{"compound": "Ga5O6N", "space_group": "P63mc", "method": "evGW0 from r²SCAN", "least direct gap by evGW0 [eV]": 4.90}
{"compound": "Y7Ni4Sb3Te6", "space_group": "P31m", "method": "evGW0 from r²SCAN", "least direct gap by evGW0 [eV]": 1.18}
{"compound": "SrCaO2", "space_group": "R-3m", "method": "evGW0 from r²SCAN", "least direct gap by evGW0 [eV]": 6.47}
{"compound": "Cs2InGaTeS3", "space_group": "Cm", "method": "evGW0 from r²SCAN", "least direct gap by evGW0 [eV]": 4.27}